DFT results

1. H6Mg2Os [Fm-3m, No. 225]: r²SCAN computed Kane energy EP of the lowest direct interband transition 0.00 eV